SevenNet-l3i5 (machine-learned potential) gives PdAlSb (space group F-43m) a formation energy per atom of -0.5 eV atom⁻¹. r²SCAN+D3(BJ)-ATM gives CsRbHgGeSe4 (space group I222, orthorhombic) a formation energy per atom of -0.8 eV atom⁻¹. HSE06+D3(BJ) predicts that SrHgAsI (space group R-3m, rhombohedral) has a formation energy per atom of -1.2 eV atom⁻¹. HSE06 hybrid DFT gives CaMg2Cu2 (space group I4/mmm, tetragonal) a formation energy per atom of -0.1 eV atom⁻¹. PET-MAD-S 1.6 (machine-learned potential) predicts that Fr2NbSeI3Cl2 (space group Cm, monoclinic) has a formation energy per atom of -1.5 eV atom⁻¹. RPA@r²SCAN gives SrSnN2 (space group I-42d, tetragonal) a formation energy per atom of -0.5 eV atom⁻¹. DFT-LDA predicts that VPt (space group P4/mmm, tetragonal) has a formation energy per atom of -0.6 eV atom⁻¹. HSE06 hybrid DFT gives Hf2MnVPt4 (space group Cmmm) a formation energy per atom of -1.0 eV atom⁻¹.